Simulation summary

With DD-RSH-CAM, we obtain for a Ni<sub>i</sub> center in alpha-GeSe (space group Pnma, #62) a distance from the Ni atom to its nearest neighbour, Ge (charge +2) of 2.42 Å, a distance from the Ni atom to its nearest neighbour, Ge (charge +1) of 2.29 Å and a distance from the Ni atom to its nearest neighbour, Ge (charge 0) of 2.36 Å.
Calculations on a Ni<sub>i</sub> center in Ge with hybrid DFT (HSE06) yield a distance from the Ni atom to its nearest neighbour, Ge (charge +1) of 2.40 Å.